Computed values

Q: What does RPBE give for a neutral Nb interstitial in Y2TaNbO8 (space group C2) (24-atom cell)?
A: The net spin moment of the cell is 1 μB and the largest spin moment on one atom is 0.290 μB.

Task: estimate the PBEsol result for a neutral native Ti interstitial (Ti_i) in cubic TiSiO4 (space group F-43m) (24 atoms/cell).
Answer: net spin moment of the cell 2 μB and largest spin moment on one atom 1.273 μB

Task: estimate the r²SCAN result for Ge substituting for In in a sheet of InSe (1 in 24) (remark: doubtful: the moment doesn't fit the electron count, so bands are partly filled on this k-mesh).
Answer: net spin moment of the cell 0.500 μB and largest spin moment on one atom 0.068 μB

Q: What does PBE give for a neutral native As interstitial (As_i) in rhombohedral AlIn3As4 (space group R3m) (32 atoms/cell) (remark: doubtful)?
A: The net spin moment of the cell is 0.155 μB and the largest spin moment on one atom is 0.015 μB.